DFT results

Within DFT-r2SCAN, FePt4Au (P4/mmm) is found to have a magnetic moment of 0.7 μB/atom.
Within r2SCAN+U, Zn2Mn3O8 (Pmn21) is found to have a magnetic moment of 0.7 μB/atom.
Ba2PdO2F2 (I4/mmm) was studied in DFT-r2SCAN, where its magnetic moment equals 0.0 μB/atom.
Within r2SCAN+U+rVV10, V$_{2}$AtBr$_{5}$ (C2, #5) is found to have a magnetic moment of 0.0 μB/atom.
CrN (chromium nitride) (Immm, #71) was studied in DFT-r2SCAN, where its magnetic moment equals 0.0 μB/atom.
PdMnTi$_{2}$Sb$_{2}$ (R3m, #160) was studied in DFT-r2SCAN, where its magnetic moment equals 0.0 μB/atom.
Within DFT-r2SCAN, FeBa$_{2}$N$_{2}$ (C2/m, #12) is found to have a magnetic moment of 0.0 μB/atom.
Zn$_{2}$Rh$_{4}$CoHf (P4/mmm, #123) was studied in DFT-r2SCAN, where its magnetic moment equals 0.0 μB/atom.
Mn$_{2}$O$_{3}$ (manganese(III) oxide) (C2/c, #15) was studied in r2SCAN+U, where its magnetic moment equals 0.0 μB/atom.
Ir$_{2}$RhNiCo$_{4}$ (P4/mmm, #123) was studied in DFT-r2SCAN, where its magnetic moment equals 1.5 μB/atom.
FeCdBiO$_{4}$ (Cmcm, #63) was studied in r2SCAN+U, where its magnetic moment equals 0.0 μB/atom.
PuY$_{2}$CeO$_{8}$ (Pmmm, #47) was studied in DFT-r2SCAN, where its magnetic moment equals 0.0 μB/atom.
Within DFT-r2SCAN, Ti2MnNiPt2Ga2 (P-4m2) is found to have a magnetic moment of 0.1 μB/atom.
Within r2SCAN+rVV10, RuNaCsBr$_{6}$ (C2, #5) is found to have a magnetic moment of 0.0 μB/atom.
NpZnSrO$_{5}$ (C2/c, #15) was studied in DFT-r2SCAN, where its magnetic moment equals 0.0 μB/atom.
Within DFT-r2SCAN, Pt$_{9}$Rh$_{2}$Ni (P4/mmm, #123) is found to have a magnetic moment of 0.6 μB/atom.